First-principles data

r2SCAN+U predicts that Au2V2F15 (C2/m) has a computed band gap of 0.93 eV.
HSE06 gives MgAu2O4 (I41/a) a computed band gap of 2.96 eV.
r2SCAN gives WCrReP (I-42m) a largest atomic moment of 2.26 μB, a magnetisation of 0.00 T, a size of the spin polarisation at Fermi level of 0.0 % and a lead of parallel spins over the best other order of -10 meV per magnetic atom.
HSE06 gives Cs2ThO3 (Cmc21) a computed least direct gap of 4.11 eV and a computed band gap with spin-orbit coupling of 3.88 eV.
r2SCAN+U+rVV10 gives Ca4CoO5 (C2/m) (remark: the magnetic order is undecided) a net magnetic moment of 0.30 μB/atom.
r2SCAN+U fit to orders, Monte Carlo predicts that K2NiF4-type K2CoF4 has a Néel temperature by the fit to orders of 56 K. In the lab, it shows a Néel temperature of 107 K.
r2SCAN+rVV10 gives HgIn2SeS3 (P21/m) a computed band gap of 0.53 eV.
r2SCAN+rVV10 gives Cd2AsI2 (P21/c) a density of 5.99 g/cm³ and a cohesive energy of 2.18 eV/atom.